Formula & Symmetry & Case & Functional & Remark & Result & measured \\
\hline
SnGe3O8 & P2/m & - & DFT-PBEsol & - & lowest optical phonon at the zone centre (negative if imaginary) 131.6 cm⁻¹; mean lattice thermal conductivity at 300 K 26.05 W/(m K); mean lattice thermal conductivity at 300 K with a single isotope of each element 27.06 W/(m K) & - \\
MgCu₂SiSeSTe₂ & #8 & - & hybrid DFT (HSE06) & - & calculated band gap 1.54 eV & - \\
InPt₂Zn & #25 & - & MACE-MPA-0 (machine-learned potential) & without LO-TO splitting & highest zone-center phonon 177 cm⁻¹ & - \\
ordered Sn₀.₂Si₀.₈C & #160 & - & HISS & - & calculated smallest direct gap 3.528 eV & - \\
orthorhombic In₂Ba₂O₅ & - & -1% biaxial strain in the (001) plane & MS-B86bl & - & energy relative to the unstrained cell 2.176 meV/atom; mean in-plane stress, positive in tension -1.731 GPa & - \\
AlFe & #63 & - & hybrid DFT (HSE06) & - & formation energy -0.08 eV per atom & AlFe (B2, Pm-3m): formation enthalpy = -50 kJ/mol \\
SiTe & #36 & - & r2SCAN+rVV10 & - & volume 28.7 Å³ per atom & - \\
ScYIr4 & F-43m & - & DFT (LDA) & doubtful: it includes the strain energy of another functional's geometry & formation energy -0.76 eV per atom & - \\
Ga₅InB₂Sb₈ & #160 & -3% uniaxial strain along [11-20] & DFT (r2SCAN) & - & energy relative to the unstrained cell 7.309 meV/atom; uniaxial stress, positive in tension -2.912 GPa & - \\
ordered AlP₀.₆As₀.₄ & #44 & at 1 GPa & GFN1-xTB (tight binding) & - & volume 21.1 Å³ per atom & - \\
ordered Sn₀.₇₅Ge₀.₂₅O₂ & #115 & +2% biaxial strain in the (110) plane, other dimensions held & hybrid DFT (HSE06) & - & calculated smallest direct gap 2.970 eV & - \\
GaAlRh₂Y & #42 & - & HISS & - & density of states within about 0.4 eV of the Fermi level 0.358 states/eV per atom; highest zone-centre vibration of the computed cell 368.7 cm⁻¹; energy of mixing from YRh2Ga2 and YRh2Al2 in the I4/mmm structure -5.625 meV/atom & - \\
ordered Rb₀.₅K₀.₅Se₃ & #12 & - & DFT (r2SCAN) & - & density 3.860 g/cm³; mean distance to the nearest neighbour 2.524 Å; lattice constant a 9.466 Å; lattice constant b 6.345 Å; lattice constant c 8.627 Å; β of the conventional cell 96.45 ° & - \\
HfSeH₂ & #160 & - & MACE-MPA-0 (machine-learned potential) & - & bulk modulus 83 GPa & - \\
Y3GaAlN5 & I4mm & - & AM05 & - & calculated band gap 0.24 eV & - \\
MoK₂Cl₄Br₂ & #139 & - & DFT (r2SCAN) & - & formation energy -1.60 eV per atom & - \\
MnTa₂ & #11 & - & hybrid DFT (HSE06) & - & lowest optical phonon at the zone centre (negative if imaginary) 76.44 cm⁻¹ & - \\
Sc3Rh2In3 & P-62m & - & WC & - & density of states within about 0.2 eV of the Fermi level 0.667 states/eV per atom & - \\
Zr₃Sb & #221 & - & rSCAN & - & formation energy -0.47 eV per atom & - \\
Nb2PtAl3 & P3m1 & - & BLYP & - & density of states within about 0.2 eV of the Fermi level 0.782 states/eV per atom & - \\
RhZr₂Mg & #99 & at 1.5 GPa & HISS & - & calculated band gap 0.00 eV & - \\
Bi₄O₇ & #2 & +1% biaxial strain in the (001) plane & DFT (r2SCAN) & - & static dielectric constant 36.4 & - \\
AlVSc₂N & #123 & - & MACE-MPA-0 (machine-learned potential) & - & volume 15.5 Å³ per atom & - \\
MgHgSe2 & I-42d & -2% uniaxial strain along [001] & DFT (LDA) & without LO-TO splitting & highest zone-center phonon 301 cm⁻¹ & - \\
TaRh3Zn2 & P4/mmm & - & DFT (r2SCAN) & - & volume 14.3 Å³ per atom & - \\
CsTlCaBrI3 & Imm2 & - & hybrid DFT (HSE06) & - & calculated band gap 4.22 eV & - \\
InAuAg₂ & #123 & - & DFT (LDA) & - & density of states within about 0.2 eV of the Fermi level 0.280 states/eV per atom; mean Fermi velocity 12.00 10⁵ m/s & - \\
1T-TiS₂ & - & +1.2% shear strain between [1-100] and [11-20] & rVV10 & without LO-TO splitting & highest zone-center phonon 349 cm⁻¹ & - \\
CaBa₂S₃ & #164 & - & DFT-PBEsol & - & formation energy -2.13 eV per atom & - \\
Ga₂Ge₂O₇ & #12 & - & DFT (LDA) & - & electron effective mass 0.26 electron masses & - \\
TiSrP₂O₈ & #12 & - & DFT-PBEsol & without LO-TO splitting & highest zone-center phonon 1171 cm⁻¹ & - \\
ZnSrC₂O₆ & #148 & - & hybrid DFT (HSE06) & - & formation energy -1.95 eV per atom & - \\